{"formula": "Sb8Te3Se2S7", "sg": "Pm", "xc": "PET-MAD-S 1.6+D3(BJ) (machine-learned potential)", "shear modulus (Hill average) [GPa]": 10.28, "Young's modulus (Hill average) [GPa]": 26.95, "highest zone-centre vibration of the computed cell [cm⁻¹]": 319.6, "energy of mixing from Sb8Se5S7 and Sb8Te5S7 in the Pm structure [meV/atom]": 1.529, "Poisson's ratio (Hill average)": 0.311}
{"formula": "AlInAsSb", "sg": "#25", "xc": "PET-OMat-S (machine-learned potential)", "shear modulus (Hill average) [GPa]": 26.39, "Young's modulus (Hill average) [GPa]": 67.10}